Simulation summary

P21/c monoclinic ZrO₂ with 6.25% Y and 3.12% Ce cation-site substitution and 1.56% compensating O-site vacancies, zero stress, one Zr₂₉Y₂CeO₆₃ special quasirandom structure (SQS)
functional: r2SCAN+rVV10
average QTAIM atomic charge of Y: 2.24 e
average QTAIM atomic charge of Zr: 2.68 e
average QTAIM atomic charge of Ce: 2.38 e
average QTAIM atomic charge of O: -1.34 e

reaction Ru(Me-amd)2(CO)* → Ru(Me-amd)2* + CO* on Ru(0001), Me-amd: N,N'-dimethylacetamidinate
functional: r2SCAN+rVV10//rev-vdW-DF2
remark: the same calculation in rev-vdW-DF2 missed its lab check; an earlier saddle may be higher
activation barrier relative to the adsorbed reactant: 0.40 eV

cubic AlAs, gallium atom occupying an aluminum lattice site (GaAl)
functional: HSE06 hybrid DFT
only stable charge state q: 0.00 e

Al(C2H5)2 adsorbed on Al-terminated Al3Ta(110)
functional: optB88-vdW//rev-vdW-DF2
remark: the same calculation in rev-vdW-DF2 missed its lab check
E_form (ref. Al(s), CH₄(g), H₂(g)): 1.96 eV

4H-SiC, phosphorus atom occupying a carbon lattice site (PC), 4H, C(k) site, q = +1, free-carrier scattering neglected, directionally averaged
functional: r2SCAN + T-matrix and Boltzmann transport
remark: this method missed its lab check on dopants that give free carriers; the defect's scattering is probably a little low
defect density required to reduce the lattice thermal conductivity by 10% at room temperature: 1.3e+19 cm^-3
defect density required to reduce the lattice thermal conductivity by 50% at room temperature: 3.7e+20 cm^-3

non-crystalline Al₂O₃ with 7.2 surface OH groups per square nanometer, reaction Mo(CO)6 → Mo(CO)5* + CO at a full inhibitor layer of 1,2,4-triazole (bound by triazole + OH* → C2H2N3* + H2O; 2.7 per nm²), surface cell area 1.11 nm²
functional: r2SCAN+rVV10
remark: not checked against measurements; one patch of a glass that a learned potential made; the slab has a lower form
energy of the transition state with respect to the separated reactants: 0.75 eV
transition-state energy relative to the adsorbed state: 1.54 eV
reaction energy with the products still adsorbed, referenced to the separated reactants: 0.28 eV
ΔE_rxn (separated reactants → separated products): 0.60 eV

gas-phase reaction Ga(nacnac) → Ga + nacnac, nacnac: N,N'-dimethyl-2,4-pentanediiminato
functional: PBE0-D3(BJ)
remark: not checked against measurements
bond dissociation enthalpy, ΔH_298: 384.9 kJ/mol
reaction entropy at 298 K and 1 bar: 165 J/(mol K)

otherwise clean (10-10) surface of β-Si₃N₄ at an adsorbed HCl coverage of 1.5 nm⁻², 1.32 nm² supercell
functional: r2SCAN+rVV10
remark: a rebuilt layer, which a real surface needn't reach
vacuum level offset between the modified and unmodified surfaces (modified minus unmodified), referenced to the bulk-like region of the slab: -0.43 eV

amorphous phase of In-Ga-Zn-O with 1:3:2 cation stoichiometry, O atom (bonded to 2 Ga and 2 Zn; 3.12 Å from the defect) at an O vacancy holding one H (charge +1; as H on metal; the missing O was bonded to 1 In and 3 Ga; nearest metals Ga at 1.6 Å, Ga at 2.3 Å, In at 2.4 Å, Ga at 2.5 Å and Ga at 3.1 Å)
functional: r2SCAN meta-GGA
remark: such values missed their lab check; a learned potential made the glass
electric quadrupole coupling constant C_Q of the O-17 nucleus: 3.87 MHz
EFG asymmetry parameter η: 0.26

aqueous-phase scission of the tungsten–oxygen bond in WO₂(OH)-OWO₂OH (a molecular model for WO₃) by NH₃, microsolvated by 3 extra waters, 1 mol/L etchant, metal binds the entering ligand first
functional: ωB97M-V/C-PCM//B3LYP-D4
remark: this method missed its lab check; the change with temperature is unreliable; the metal has fewer neighbors than in many solids, so may react far more easily than its film; the metal may hold too few waters; ωB97M-V's barriers on metals are below measured ones; forms with a further bridge, which can be much lower, were left out
log10 of the reaction rate per bond in 1/s from the Eyring equation at 80 °C with 1 M etchant: 2.8

gas-phase ion-pair formation e⁻ + Hf(MeCp)2 → Hf(MeCp)⁺ + MeCp⁻ + e⁻
functional: r2SCAN-D4//ωB97X-D3(BJ)
remark: not checked against measurements; a ground state's spin is unsure
thermochemical onset at 0 K: 8.82 eV

amorphous InGaZnO4
functional: r2SCAN meta-GGA
remark: a learned potential made the glass
share of linked metal-oxygen polyhedra that share a corner: 80 %
share of linked metal-oxygen polyhedra that share an edge: 20 %
share of linked metal-oxygen polyhedra that share a face: 0 %

m-ZrO₂, fluorine-nitrogen pair (FO–NO), charge 0, on the O site with 3 Zr at 2.05 to 2.16 Å and the O site with 4 Zr at 2.15 to 2.27 Å, atom: Zr with 5 O at 2.06 to 2.26 Å, 1 N at 2.12 Å and 1 F at 2.32 Å, 2.1 Å from the defect
functional: PBEsol ΔSCF on r2SCAN geometries
remark: such values missed their lab check, which had only other elements
ΔE_B(Zr 3d) relative to the perfect crystal: -0.26 eV

the reaction IrH(PF3)4* + H* → Ir(PF3)4* + H2* on Si-terminated IrSi(011) (axes b < a < c)
functional: rev-vdW-DF2
remark: this method missed its lab check
ΔE‡ from the separately adsorbed reactants: 0.98 eV

gaseous ZrCl2(NEt2), name: dichloro(diethylamido)zirconium
functional: B2GP-PLYP-D3(BJ)//ωB97X-D3(BJ)
remark: not checked against measurements
IP_vert: 6.74 eV
IE_ad (rearranged cation structure): 6.41 eV
electron affinity at the fixed neutral geometry: 0.70 eV
adiabatic electron affinity: 0.78 eV
VDE of the anion: 0.83 eV

hexagonal MoTe₂, ruthenium atom occupying a molybdenum lattice site (RuMo)
functional: HSE06 hybrid DFT
spectral width of the emission at room temperature (e⁻ capture, initial q = +1): 0.18 eV

bare W(110), reaction HfCl4 → HfCl3* + Cl* at a full inhibitor layer of thiophene (bound by thiophene → C4H4S*; 2.7 per nm²), 1.48 nm² cell, gas at 10 Pa
functional: transition-state theory on rev-vdW-DF2//r2SCAN+rVV10
remark: not checked against measurements; from a constrained structure, not a true saddle; the product can fall back, so it assumes a further step that takes 1 s; with estimated vibrations
log10 of net reaction events per site per second at 150 °C, disregarding competing reactions: -9.2
log10 of net reaction events per site per second at 250 °C, disregarding competing reactions: -10.1
log10 of net reaction events per site per second at 350 °C, disregarding competing reactions: -10.7

α-cristobalite SiO2(101) with 4.9 single silanols per nm², N atom (in C11H24N3Zr; bonded to H, 2 C and Zr; donating an H bond to O) of reacted ZrCp(NMe2)3 (turned into C11H24N3Zr (with H from the slab, on O)), coverage 0.61 per nm²
functional: HSE06 ΔSCF on r2SCAN+rVV10 geometries
remark: not checked against measurements; other products may be lower
N 1s CLS w.r.t. N coordinated to 2 C and 1 Zr in the free CpZr(NMe2)3 molecule: 2.83 eV

clean Mo(110), reaction C2H5S* + H2 → C2H6S + H* at a full inhibitor layer of diethyl sulfide (bound by Et2S → C2H5S* + C2H5*; 2.6 per nm²), surface cell area 1.54 nm², p = 10 Pa
functional: transition-state theory on optB88-vdW//r2SCAN+rVV10
remark: r2SCAN+rVV10 missed its lab check on layers' densities and losses; the reference surface relaxed to a lower form
Arrhenius activation energy for product desorption into the gas phase at 250 °C: 1.36 eV
base-10 logarithm of the product desorption rate constant in s⁻¹ at 250 °C: 4.9

CuAu-ordered GaAlAs2 [P-4m2], interstitial Ru, an ordered alloy
functional: r2SCAN with HSE06 band edges
remark: a lower state may be missing; such peaks were too low in GaN
emission peak energy for radiative electron capture in charge state +1: 0.88 eV

amorphous SiO2 with one OH group to six Si (modelled as Si36O75H6), reaction Si-O + H2O → Si-OH + H-O of one molecule with one Si-O bond, at one 1.63 Å bond picked for a low transition state, with the attacked Si bonded to 4 O, and the leaving O to 2 Si at an angle of 138° to the bond
functional: transition-state theory on r2SCAN+rVV10
remark: not checked against measurements; the glass is a bond-switching model; may be several orders of magnitude too high; no tunnelling or back reaction
lg k at 25 °C (rate constant k in s⁻¹, reactant molecule already beside the bond): 0.4
common logarithm of the rate per bond in s⁻¹ at sorption equilibrium with 1 bar of gas at 25 °C: -0.2

hydroxylated MgO(111) with 13.1 bridging OH per nm², reaction OH* + aniline → NHPh* + H2O (surface group's replacement), 0.91 nm² supercell
functional: HSE06-D3(BJ)//r2SCAN+rVV10
remark: not checked against measurements
reactant adsorption energy (negative if bound): -0.72 eV

wurtzite AlN [P6₃mc], aluminum antisite on the nitrogen site (AlN), charge +3, spin 1/2, about C1 symmetry, nucleus: Al with 3 N at 1.83 to 1.87 Å and 1 Al at 2.54 Å, 2.54 Å from the atom with the most spin
functional: r2SCAN on HSE06 geometries
remark: this charge is never the stable one; the isotropic part lacks core polarization
²⁷Al isotropic hyperfine coupling constant: 105 MHz
axial hyperfine coupling constant b of ²⁷Al with A∥ = a + 2b: 11.7 MHz

tetragonal (P42/nmc) ZrO₂:Sr with Sr at a cation-site fraction of 3.12% and compensating V_O at an O-site fraction of 1.56%, lattice-matched to the polar phase's (111) plane under -3% biaxial strain, own minimum-energy orientation, cation disorder from a single Zr₃₁SrO₆₃ SQS
functional: DFT (PBEsol)
remark: the same calculation in r2SCAN+rVV10 missed its lab check; the tetragonal cell is distorted, and is tetragonal only on average; linear only in small fields
⟨ε^S⟩, static relative permittivity: 36.0
strain-clamped static relative permittivity normal to the film, c axis at about 55° to the normal: 45.5
smallest principal component of the clamped static dielectric tensor: 19.3
intermediate principal static dielectric constant at constant strain: 31.8
largest principal low-frequency dielectric constant, clamped (fixed strain): 56.9

gas-phase dissociation LaMeCl2 → LaMeCl + Cl
functional: PBE0-D3(BJ)//ωB97X-D3(BJ)
remark: not checked against measurements
dissociation energy at 0 K: 5.22 eV

beta-Ga₂O₃ [C2/m], carbon interstitial (Cᵢ), total magnetic moment 0 μB for q = 0 and 1 μB for q = -1, metastable configuration at q = 0
functional: DD-r2SCAN
remark: a lower electronic state was found; one vibration describes it poorly; the host also self-traps holes; such values missed their lab check
emission linewidth at 0 K for hole capture by the -1 charge state: 0.53 eV

amorphous phase of In-Ga-Zn-O with 2:1:1 cation stoichiometry, Ga atom (neighbours O at 1.78, 1.79 and 1.82 Å; H at 1.71 Å; nearest metal In at 3.14 Å; 1.71 Å from the defect) at an O vacancy holding one H (charge +1; as H on metal; the missing O was bonded to 3 In and 1 Ga; nearest metals In at 2.0 Å, Ga at 2.0 Å, In at 2.7 Å, In at 3.3 Å and Ga at 3.6 Å)
functional: HSE06 ΔSCF on r2SCAN geometries
remark: not checked against measurements; a learned potential made the glass; without the cell's charged background, about 0.2 eV higher per unit of positive charge
Ga 2p core-level shift (CLS) from the mean Ga binding energy in the pristine film: -0.05 eV

H_i defect in amorphous Ga-Zn oxide, cation ratio Ga:Zn = 5:1, realization no. 8 of the 174-atom cell
functional: HISS
remark: a learned potential made the glass; not checked against measurements
energy below the CB edge at which the formation energies of the most stable +1 site and the most stable -1 site cross (hydride only for charge -1): 0.10 eV
CTL (+1/-1) depth from the CBM, most stable site at each charge: 0.14 eV

gas-phase dissociative ionization e⁻ + Rh(C5Me5)(CO) → Rh(CO)⁺ + C5Me5 + 2 e⁻
functional: ωB97M-V//ωB97X-D3(BJ)
remark: not checked against measurements; a ground state's spin is unsure
thermochemical onset at 0 K: 10.45 eV

hydroxylated wurtzite ZnO(0001), with 5.6 bridging OH per nm², O atom (in CH3O3S; bonded to S, and to Zn of the surface; accepting an H bond from O; one of 3 alike) of the adsorbed product of the step OH* + MeSO3H → O3SMe* + H2O, coverage 0.92 per nm²
functional: r2SCAN ΔSCF on r2SCAN+rVV10 geometries
remark: its lab check passed, but had no case like this; the slab has an unscreened polarization field; the slab's own field lowers the top's lines by roughly 0.2 eV against the substrate's; the product may have lower forms
binding energy E_b of the oxygen 1s level with respect to the vacuum level of the surface without adsorbates (calibrated to one measured line): 536.14 eV
O 1s CLS relative to the substrate component: 2.86 eV
initial-state component of the O 1s binding energy shift with respect to the substrate line: 1.60 eV

Mo2C [Pbcn], Co migration by the vacancy mechanism, on Mo's site, paired with a vacancy of Mo, axes a < c < b
functional: PBEsol on r2SCAN geometries
magnetic moment of the cobalt atom in the minimum-energy configuration: 0.0 Bohr magnetons

elementary step *OH → *H + *O on Ni(111)
functional: harmonic transition-state theory on RPBE//rev-vdW-DF2
log10 k_fwd (s⁻¹) at 200 °C: 3.9
log10 k_fwd (s⁻¹) at 300 °C: 5.5
log10 k_fwd (s⁻¹) at 400 °C: 6.7
base-10 logarithm of the per-site reverse rate constant in s⁻¹ at 300 °C and unit coverages: 3.5